Simulation summary

Calculations on hexagonal Ta₅N₆ (No. 193) with r2SCAN yield a % change in a per 1% change in cell volume of 0.33 and a linear strain along c (%) per 1% increase in volume of 0.33.

Calculations on Cu8Fe2O5(PO4)4 (C2) with r2SCAN+U yield a total magnetic moment per atom of 0.0 μB per atom.

With r2SCAN, we obtain for zincospiroffite (Zn₂Te₃O₈) a pressure derivative of the highest mode frequency of 4.4 cm-1/GPa, a Grüneisen constant of the highest-frequency vibration of 0.27, a lowest Grüneisen parameter among modes from 50 cm-1 upward of -0.8 and an incompressibility of 46 GPa.

Calculations on Rh2S3 (R-3c) with r2SCAN yield an ω_max of 425 cm-1, a ⟨ω_ph⟩ of 274 cm-1, a Debye temperature from the first moment of the phonon density of states of 525 K, a max. phononic bandgap width of 52 cm-1, an E_ZPE of 50.9 meV per atom and an isochoric specific heat capacity (298 K) of 0.353 J g⁻¹ K⁻¹.

With r2SCAN+U, we obtain for NiCr2O4 (Ima2) an rms displacement of Ni along the a axis at 298 K of 0.068 Å, an rms vibrational amplitude of Ni in the b direction at 298 K of 0.073 Å, a u_rms of Ni along c at 298 K of 0.067 Å, an rms displacement of Cr along the a axis at 298 K of 0.060 Å, an rms vibrational amplitude of Cr in the b direction at 298 K of 0.060 Å and a u_rms of Cr along c at 298 K of 0.058 Å.

Calculations on orthorhombic NaUO₂(BO₃) (No. 57) with r2SCAN yield a B–O nearest-neighbor distance of 1.36 Å, a U–O nearest-neighbor distance of 1.81 Å and a Na–O nearest-neighbor distance of 2.38 Å.

With r2SCAN, we obtain for orthorhombic SrAg₂ (No. 74) an electron-phonon coupling parameter λ_ep of 0.19, a Σλ_ν/λ for the three lowest phonon branches (ν = 1–3) of 31 %, a superconducting transition temperature of 0.00 K, a T_c (anisotropic) of 0.00 K, an electronic heat capacity coefficient renormalised by electron-phonon coupling of 2.9 mJ/(K² mol of formula units) and a spin-summed density of states at the Fermi energy of 0.34 per eV per atom.

With HSE06 with spin–orbit coupling, we obtain for electron transport in triclinic Ba₃Ge₂B₆O₁₆ (No. 2) a maximum PF/τ at 300 K of 3.1 ×10¹⁰ W/(m K² s), a maximum PF/τ at 600 K of 8.4 ×10¹⁰ W/(m K² s) and a maximum PF/τ at 900 K of 14 ×10¹⁰ W/(m K² s).

Calculations on orthorhombic Sr₂LaTaN₄ (No. 31) (T/K = 300) with r2SCAN yield a cubic-to-harmonic force ratio in percent at classical thermal displacements of 15, a percentage share of four-phonon interactions in the scattering of heat-conducting phonons of 4 and a Wigner coherence term as a percentage of total κ_L of 3.

With r2SCAN+rVV10, we obtain for rhombohedral TiP₂Se₆ (No. 146) (T/K = 600) a cubic-to-harmonic force ratio in percent at classical thermal displacements of 24, a percentage share of four-phonon interactions in the scattering of heat-conducting phonons of 11 and a Wigner coherence term as a percentage of total κ_L of 5.

Calculations on monoclinic SrSnSiO₅ (No. 15) (T/K = 300) with r2SCAN yield a lattice component of thermal conductivity (κ_l) of 2.9 W/(m·K), a κ_L (isotopically pure) of 3.0 W/(m·K), a phonon thermal conductivity for a grain size of 100 nm of 2.3 W/(m·K), a lattice thermal diffusivity of 1.3 mm²/s, an isochoric heat capacity Cv of 2.29 MJ/(m³ K) and a mode-heat-capacity-weighted average anharmonic linewidth as a percentage of frequency of 3.0.

With r2SCAN with spin–orbit coupling, we obtain for positive charge carriers (holes) in rhombohedral RbDyS₂ (No. 166) a 300 K Seebeck coefficient when doped to 1e+18 carriers per cubic centimeter of 512 μV K⁻¹, a 300 K Seebeck coefficient when doped to 1e+19 carriers per cubic centimeter of 319 μV K⁻¹, a 300 K Seebeck coefficient when doped to 1e+20 carriers per cubic centimeter of 159 μV K⁻¹ and a 300 K Seebeck coefficient when doped to 1e+21 carriers per cubic centimeter of 44 μV K⁻¹.